{"formula": "rhodium aluminide", "sg": "Pm-3m, #221", "case": "Ti diffusing by the vacancy mechanism, on Al's site, paired with a vacancy of Al", "xc": "r²SCAN", "remark": "not checked against measurements", "solute–vacancy binding energy (positive = attractive) [eV]": 0.09}
{"formula": "zirconium mononitride", "sg": "Fm-3m, #225", "case": "Cd diffusing by the vacancy mechanism, on N's site, paired with a vacancy of N", "xc": "optB86b-vdW on r2SCAN geometries", "remark": "not checked against measurements", "solute–vacancy binding energy (positive = attractive) [eV]": 0.14}
{"formula": "titanium silicocarbide", "sg": "P63/mmc, #194", "case": "Mn diffusing by the vacancy mechanism, on Si's site, paired with a vacancy of Si", "xc": "r²SCAN", "remark": "not checked against measurements", "solute–vacancy binding energy (positive = attractive) [eV]": -0.04}
{"formula": "RuTi", "sg": "Pm-3m, #221", "case": "Sn diffusing by the vacancy mechanism, on Ti's site, paired with a vacancy of Ti", "xc": "PBEsol on r2SCAN geometries", "remark": "not checked against measurements", "solute–vacancy binding energy (positive = attractive) [eV]": 0.05}
{"formula": "ScAl", "sg": "Pm-3m, #221", "case": "La diffusing by the vacancy mechanism, starting from La on Al's site and a vacancy of Al, whose lowest pair has La moved to Sc's site", "xc": "RPBE on r2SCAN geometries", "remark": "not checked against measurements; may not be converged with the cell's size; the host rearranges differently round the pair and the lone vacancy", "solute–vacancy binding energy (positive = attractive) [eV]": 1.13}
{"formula": "Ni2Al3", "sg": "P-3m1, #164", "case": "Ca diffusing by the vacancy mechanism, on Ni's site, paired with a vacancy of Ni", "xc": "RPBE on r2SCAN geometries", "remark": "not checked against measurements; the host rearranges differently round the pair and the lone vacancy; in the lowest pair an atom of Al has filled the Ni vacancy and left its own site empty", "solute–vacancy binding energy (positive = attractive) [eV]": 2.47}